Calculated properties

Within PBEsol, Sn substituting for Cr (site 1 of 2) in TiCrN2 in P-3m1 (1 in 12) (remark: not the ground state) is found to have a density of states within about 0.4 eV of the Fermi level of 0.524 states/eV per atom, a spin polarisation near the Fermi level of 30.36 %, a net spin moment of the cell of 26.14 μB and a largest spin moment on one atom of 2.312 μB.
The (101) face of Fe6Co2N in I4/mmm (16.5 Å thin film) was studied in r2SCAN, where its mean distance to the nearest neighbour equals 2.044 Å, its distance between the film's outermost nuclei equals 15.35 Å and its shortest distance between two atoms equals 1.820 Å.